Calculated properties

1. Sr2Al6O11 (Pnnm), (010) surface, ending in Sr over SrO2, from the bulk band edges: DFT-HSE06 EA -0.67 eV
2. BaDy2PdO5 (P4/mbm), (100) surface, ending in Dy over 2 O, from the bulk band edges: DFT-r2SCAN (remark: 4f levels left out) EA 0.61 eV
3. calcite-type scandium orthoborate(10-17), terminated by a half-occupied layer of ScO2 over BO, from the bulk band edges: DFT-HSE06 EA 1.99 eV
4. rutile MgF2 (P42/mnm), (100) surface, ending in F over Mg, from the bulk band edges: DFT-HSE06 EA 2.11 eV
5. BiMgO3(001) (P21/c), terminated by O over O and 2 Bi, from the bulk band edges: DFT-HSE06 EA 2.85 eV
6. AlMo4S8(111) (F-43m), terminated by Al over S, from the bulk band edges: DFT-r2SCAN EA 5.68 eV
7. Sr2Ti6O13(100) (C2/m), terminated by O over Sr, from the bulk band edges: r2SCAN+U EA 3.45 eV
8. chalcopyrite CuGaS2 (I-42d), (101) surface, ending in S over Ga, S and Ga, from the bulk band edges: DFT-r2SCAN EA 4.14 eV
9. AuSb2F12(001) (P-1), terminated by F over F and SbF, from the bulk band edges: DFT-HSE06 EA 7.45 eV
10. Hg2SnSiP4(110) (I-4), terminated by P over HgSn, from the bulk band edges: DFT-r2SCAN EA 4.43 eV
11. Hg2CdS3 (Cmc21), (100) surface, ending in HgS over CdS, from the bulk band edges: DFT-HSE06 EA 4.59 eV
12. B2 caesium iodide(110), terminated by CsI over CsI, from the bulk band edges: DFT-HSE06 EA 0.84 eV [expt.: CsI (Pm-3m): electron affinity 0.1 eV]
13. Ba2SrIn2O6(101) (I4/mmm), terminated by InO over O, from the bulk band edges: DFT-r2SCAN EA 2.97 eV
14. CuTh2(PO4)3(100) (C2/c), terminated by a half-occupied layer of O over P, from the bulk band edges: DFT-HSE06 EA 1.70 eV
15. tetragonal double perovskite Sr2CdWO6(001), terminated by a half-occupied layer of Sr over O, from the bulk band edges: DFT-r2SCAN EA 0.97 eV
16. beta-lithium vanadium oxyphosphate(101), terminated by O over a half-occupied layer of Li and VO2, from the bulk band edges: r2SCAN+U EA 4.19 eV
17. Bi2TeO6(131) (Cmce), terminated by 2 O over 3 O, from the bulk band edges: DFT-HSE06 EA 4.63 eV
18. ordered Cd0.8Zn0.2Te(11-20) (R3m), terminated by Cd4ZnTe5 over Cd4ZnTe5, from the bulk band edges: DFT-HSE06 EA 4.10 eV
19. ordered GeSe0.875S0.125(001) (P-1), terminated by 4 Ge over 4 Se, from the bulk band edges: r2SCAN+rVV10 EA 3.81 eV
20. Cu2CdGeSeS3(010) (Cm), terminated by CuS over CdGeSeS, from the bulk band edges: DFT-r2SCAN EA 4.91 eV
21. K-phase YSiO2N(010) (C2/c), terminated by 4 O over Y, a half-occupied layer of Y and 2 Si, from the bulk band edges: DFT-r2SCAN EA 0.61 eV
22. BiS2 (P21), (101) surface, ending in S over Bi, from the bulk band edges: DFT-HSE06 EA 4.15 eV
23. Sr6YGa(BO3)6(3-2-12) (R-3), terminated by O over O and 2 O, from the bulk band edges: DFT-r2SCAN EA 1.03 eV
24. MnSb2O4(210) (P42/mbc), terminated by a half-occupied layer of Mn over SbO2, from the bulk band edges: DFT-HSE06 EA 2.54 eV
25. LaCu2O4 (I41/a), (001) surface, ending in half a plane of Cu over 2 O, from the bulk band edges: DFT-r2SCAN EA 3.95 eV
26. HgGeSe(010) (Pmn21), terminated by Ge over Se, from the bulk band edges: DFT-HSE06 EA 4.34 eV
27. mixed-valence perovskite CsAuI3(112), terminated by I over I and Cs2Au2I2, from the bulk band edges: DFT-HSE06 EA 5.40 eV
28. LaBN2 (P-1), (1-10) surface, ending in half a plane of N over B, from the bulk band edges: DFT-HSE06 EA 1.62 eV
29. Y3Si2O8Cl(010) (Pnma), terminated by O over YO, from the bulk band edges: DFT-HSE06 EA 2.21 eV
30. CaSb10O10S6 (C2/c), (10-1) surface, ending in Sb over S, from the bulk band edges: DFT-HSE06 EA 2.90 eV
31. LiNb3O8 (lithium triniobate) (P21/c), (10-1) surface plane, terminated by 4 O over Nb, from the bulk band edges: DFT-r2SCAN EA 4.73 eV
32. MoSe2 (molybdenum(IV) selenide) (P-6m2), (0001) surface plane, terminated by Se over Mo, from the bulk band edges: r2SCAN+rVV10 EA 4.09 eV